crystal & system & method & result \\
\hline
paramelaconite (Cu$_4$O$_3$) & - & WC & magnetization M 0.10 μ_B/atom \\
FeB-type titanium monosilicide & +3% [100] uniaxial strain, lateral dimensions fixed & PBEsol & average DOS within approximately ±0.2 eV of the Fermi level 0.322 states/eV per atom; energy difference ΔE with respect to the unstrained lattice 8.579 meV per atom; uniaxial stress (+ tensile, − compressive) 6.418 GPa \\